[PBE0-D3(BJ)] gas-phase reaction NbF5(PMe3) → NbF5 + PMe3: Nb-P bond length to the leaving ligand in the reactant = 2.713 Å, Wiberg-Mayer bond order to the leaving group (total) = 0.44, relaxed bond force constant k_relaxed for the bond that dissociates = 95 N/m, Bader charge of the leaving ligand in the reactant = 0.24 e, vertical bond dissociation energy, electronic energy only = 168 kJ mol⁻¹